First-principles data

HISS run on MgMn2C (space group R3m) finished: net magnetic moment = 1.99 μB per atom
r²SCAN run on Sc4CSeS2 (space group Cccm) finished: density = 4.008 g/cm³, mean distance to the nearest neighbour = 2.449 Å, lattice constant a = 7.294 Å, lattice constant b = 10.46 Å, lattice constant c = 7.276 Å
PBEsol run on MgCdBe2S4 (space group P3m1) finished: elastic Debye temperature = 321.9 K
HSE06 run on AgPS (space group Pnma), applied [010]–[100] shear of +3% finished: mean distance to the nearest neighbour = 2.186 Å, shortest distance from P to its first shell of neighbours = 2.058 Å, longest distance from P to its first shell of neighbours = 2.443 Å